Computed values

r2SCAN+D3(BJ)-ATM predicts that hexagonal Al6 Rh1 Zn2 (space group P-62m, no. 189) has an E_form of -0.24 eV per atom.

r2SCAN+D3(BJ) gives a sheet of Sc2S3 (space group P-3m1) (1 layer) an E_form of -2.16 eV per atom.

PET-OMat-S (machine-learned potential) gives monoclinic Co5 Rh1 Sc4 Sn4 (space group Pm, no. 6) an E_form of -0.50 eV per atom.

mBEEF predicts that orthorhombic Hf1 N1 Ti2 (space group Cmmm, no. 65) (remark: doubtful: it includes the strain energy of another functional's geometry) has an E_form of -1.06 eV per atom.

r2SCAN gives tetragonal Mo2 Ta1 Ti1 W2 (space group I4/mmm, no. 139) an E_form of -0.12 eV per atom.

r2SCAN predicts that HfNb4C3 (space group P63/mmc) has an E_form of -0.58 eV per atom.

PET-OMAD-S (machine-learned potential) predicts that tetragonal Br2 Ca3 Cl1 P1 (space group P4/mmm, no. 123) has an E_form of -1.93 eV per atom.

HSE06 predicts that orthorhombic Hg1 Mg1 S3 Zn1 (space group Imm2, no. 44) has an E_form of -0.89 eV per atom.